DFT results

Q: What does PBEsol+DMFT give for BaSrRhGe (R3m) (-3% biaxial strain in the (0001) plane)?
A: The largest lasting moment of a d shell in the paramagnet is 0.054 μB, the largest instantaneous moment of a d shell is 1.081 μB and the mass enhancement of the quasiparticles is 1.038.

Q: What does PET-OMAD-S (machine-learned potential) give for KBaMo6Se6 (P-6, no. 174)?
A: The shear modulus (Hill average) is 29.13 GPa, the Young's modulus (Hill average) is 71.62 GPa, the elastic constant C11 is 61.77 GPa, the elastic constant C12 is 21.58 GPa, the elastic constant C13 is 16.16 GPa and the elastic constant C33 is 213.5 GPa.

Task: estimate the GLLB-SC result for Ba4Ca2SnGeTe8 (C2/m) (+1.5% shear strain between [001] and [010]) (remark: doubtful).
Answer: hole mass (harmonic mean over directions) 0.897 m_e

Task: estimate the GFN1-xTB (tight binding) result for body-centered cubic tungsten (-2.25% [111] uniaxial strain).
Answer: energy relative to the unstrained cell 12.54 meV/atom and uniaxial stress, positive in tension -11.57 GPa